Simulation summary

According to LDA on r2SCAN+rVV10 geometries, a substrate-free Hf0.5Zr0.5O2 film 2 cation layers thick, cut parallel to the (001) plane of the antipolar Pbca crystal (bare slab with cations ordered in alternating Hf and Zr planes, Miller indices for a 10.0 × 5.2 × 5.1 Å cell) (remark: not checked against measurements; the film left that phase as it relaxed, and what it became depends on the search) has a slab energy in excess of the bulk crystal divided by the total area of both surfaces of 1.670 J m-2, an energy with respect to the bulk monoclinic (P21/c) phase of 1395.8 meV per cation and an absolute vacuum-level difference between the two surfaces of 0.57 eV. According to r2SCAN on r2SCAN+rVV10 geometries, a free-standing HfO2 slab (parent phase: polar orthorhombic Pca21, orientation: (111), cation layers: 5) (polar direction c, strained +3% along both in-plane directions, no surface passivation) (remark: not checked against measurements; includes the effect of the field from its faces' net charge) has a surface excess energy per unit area, averaged over both sides and referenced to the equally strained crystal of 1.548 J m-2 and an energy with respect to strain-free monoclinic bulk (P21/c) of 577.4 meV per cation. At the r2SCAN+rVV10 level, a free-standing ZrO2 slab (parent phase: polar orthorhombic Pca21, orientation: (001), cation layers: 4) (2 × (2 F in place of one O) on each side of the 27 Å² cell, polar c-axis, sides named by the as-cut polarization direction) (remark: not checked against measurements; the film left that phase as it relaxed, and what it became depends on the search) shows an excess energy normalised to surface area, averaged over both sides, taking the crystal and free HF and H2O at 0 K as zero of -1.430 J m-2, an excess energy over the bulk monoclinic (P21/c) polymorph and free HF and H2O molecules at 0 K of -560.9 meV per cation and an electron potential energy in vacuum outside the positive polar surface minus that outside the negative one of 0.00 eV.